As2KORbSc2 [#107], (100) surface, slab thickness = 10.8 Å by DFT-r2SCAN => calculated band-gap energy 0.00 eV
GaLa2NiO6 [#12] by HISS => calculated largest gap near E_F 1.713 eV, calculated E_LUMO − E_HOMO 1.713 eV, maximum spin magnetic moment on a single atom 0.929 Bohr magnetons
MnO4Ti [#14] by PBEsol+DMFT => largest local d moment surviving at long times in the paramagnet 2.916 Bohr magnetons, largest equal-time local magnetic moment of any d shell 3.122 Bohr magnetons
KSbZn [#187], (11-20) surface, slab thickness = 4.5 Å by DFT-PBEsol => electron affinity (EA) 2.45 eV
Fr2Se3 [#36] by HISS => calculated band-gap energy 2.08 eV
BaMgO5Y2 [#71], (100) surface, slab thickness = 7.5 Å by DFT-PBEsol => electron affinity (EA) 1.54 eV
CrH6K3 [#225], (110) surface, slab thickness = 11.9 Å by DFT-HSE06 => magnetic moment per atom 0.30 μ_B/atom
Pb6SSe2Te3 [#1], neutral vacancy on the Pb sublattice (VPb) (next to 4 Se and 2 Te), vs. pure elements, 24 atoms/cell by PET-MAD-S 1.6 (machine-learned potential) => formation enthalpy 1.40 eV
Cu4Ni3 [#12], (100) surface, slab thickness = 8.2 Å by BEEF-vdW => DOS near E_F (about ±0.2 eV) 0.942 states/eV per atom
Fe5Co2Ni [I4/mmm], neutral Co-on-Fe antisite (next to 8 Fe), 32-atom cell by DFT-r2SCAN => DOS near E_F (about ±0.4 eV) 0.628 states/eV per atom, near-E_F spin polarization -56.14 %, total magnetic moment per cell 73.61 Bohr magnetons, maximum spin magnetic moment on a single atom 2.961 Bohr magnetons
GePdPt [#186] by DFT-PBEsol => DOS near E_F (about ±0.4 eV) 0.341 states/eV per atom
ClCs2I5Nb [#107], neutral vacancy on the I sublattice (VI) (site 1 of 2), vs. pure elements, 36 atoms/cell by DFT-PBEsol => formation enthalpy 1.76 eV
Rh4CuZn3 [I4/mmm], neutral Rh-on-Cu antisite, 32-atom cell, from the pure elements by PET-OMAD-S (machine-learned potential) => formation enthalpy 0.12 eV
AsITe [#11], atomically thin sheet, thickness of 3 layers by HISS+SOC => calculated lowest direct bandgap 1.440 eV
Hf6TiN7 [R-3], neutral N interstitial, 28-atom cell by DFT-r2SCAN => DOS near E_F (about ±0.4 eV) 0.277 states/eV per atom
Fe2MnNi3 [#123], (101) surface, slab thickness = 9.5 Å by DFT (LDA) => DOS near E_F (about ±0.2 eV) 1.139 states/eV per atom, near-E_F spin polarization -19.66 %, maximum spin magnetic moment on a single atom 3.134 Bohr magnetons
Be2SeTe3Zn2 [#6] by PET-MAD-S 1.6+D3(BJ) (machine-learned potential) => transverse elastic wave velocity in the polycrystal 2.475 km/s, θ_D^el 285.2 K
NiSi, slab cut parallel to the (001) plane, with a thickness of about 11 Å by DFT-r2SCAN => vacuum work function 4.44 eV
Pd2In [Pnma], (010) surface, 6.3 Å film by DFT-HSE06 => calculated band-gap energy 0.00 eV
Fe2SiTi [#225], (110) surface, slab thickness = 6.0 Å by PBEsol+DMFT => largest local d moment surviving at long times in the paramagnet 0.468 Bohr magnetons, largest equal-time local magnetic moment of any d shell 1.788 Bohr magnetons, QP mass enhancement 1.490
Tl2Cu2HfSe4 [C2/m], (010) surface, 3.8 Å film by HISS+SOC => calculated band-gap energy 2.11 eV
AgBa5 [#123], Mg substitutional on Ag (MgAg), substituted fraction x = 1/4 by DFT-PBEsol => substitutional energy 0.44 eV
BaPt2Cu2Au [Cccm] by PET-OMAD-S (machine-learned potential) => bulk modulus B 114 GPa
MnS [I-4m2], P substituting for S, 1 in 16 by DFT-r2SCAN (remark: doubtful) => total magnetic moment per cell 0.027 Bohr magnetons, maximum spin magnetic moment on a single atom 4.128 Bohr magnetons